DFT results

Calculations on amorphous Si80Sc20 oxide with HSE06 hybrid DFT (remark: a learned potential made the glass) yield a calculated band gap E_g including band-tail states of 5.794 eV.
Calculations on amorphous Si59Ta36Sr5 oxynitride with 22% N with r2SCAN meta-GGA (remark: a learned potential made the glass) yield a calculated band gap E_g including band-tail states of 2.639 eV.
Calculations on amorphous Si₀.₃₈Sc₀.₂₇Ta₀.₂₇Al₀.₀₈O₁.₃₅N₀.₄ with HSE06 hybrid DFT (remark: a learned potential made the glass) yield a calculated band gap E_g including band-tail states of 3.744 eV.
Calculations on amorphous Si56Al44 oxide with HSE06 hybrid DFT (remark: a learned potential made the glass) yield a calculated band gap E_g including band-tail states of 5.827 eV.
With HSE06 hybrid DFT, we obtain for amorphous Mg24.7Si16.6Ti3.6O35.3N19.8 (remark: a learned potential made the glass) a calculated band gap E_g including band-tail states of 3.674 eV.
With HSE06 hybrid DFT, we obtain for amorphous Si83Sc9Ti8 oxynitride with 9% N (remark: a learned potential made the glass) a calculated band gap E_g including band-tail states of 3.916 eV.
Calculations on amorphous Si23.8Al12.3O59.4N4.5 with HSE06 hybrid DFT (remark: a learned potential made the glass) yield a calculated band gap E_g including band-tail states of 5.019 eV.
With HSE06 hybrid DFT, we obtain for amorphous SiO₂-Sc₂O₃-Y₂O₃ (molar ratio 78:16.5:5.5) (remark: a learned potential made the glass) a calculated band gap E_g including band-tail states of 5.866 eV.
Calculations on amorphous Si56Al39Ti5 oxide with HSE06 hybrid DFT (remark: a learned potential made the glass) yield a calculated band gap E_g including band-tail states of 4.879 eV.
Calculations on amorphous SiO₂-La₂O₃-MgO (molar ratio 47:20.5:32.5) with HSE06 hybrid DFT (remark: a learned potential made the glass) yield a calculated band gap E_g including band-tail states of 5.489 eV.
Calculations on amorphous SiO₂-Y₂O₃-Al₂O₃-La₂O₃ (molar ratio 63:25.3:7.5:4.1) with HSE06 hybrid DFT (remark: a learned potential made the glass) yield a calculated band gap E_g including band-tail states of 5.673 eV.
With HSE06 hybrid DFT, we obtain for amorphous La₂O₃-SiO₂ (molar ratio 47.1:52.9) (remark: a learned potential made the glass) a calculated band gap E_g including band-tail states of 5.501 eV.
With HSE06 hybrid DFT, we obtain for amorphous Si65Al27Ti8 oxide (remark: a learned potential made the glass) a calculated band gap E_g including band-tail states of 4.615 eV.
With HSE06 hybrid DFT, we obtain for amorphous Al₂O₃-SiO₂-Sc₂O₃-La₂O₃ (molar ratio 34.4:47.3:12.2:6.1) (remark: a learned potential made the glass) a calculated band gap E_g including band-tail states of 5.587 eV.
With HSE06 hybrid DFT, we obtain for amorphous Si27.4Ta5.6O63.7N3.4 (remark: a learned potential made the glass) a calculated band gap E_g including band-tail states of 4.062 eV.
With HSE06 hybrid DFT, we obtain for amorphous Al₂O₃-SiO₂ (molar ratio 50.4:49.6) (remark: a learned potential made the glass) a calculated band gap E_g including band-tail states of 5.640 eV.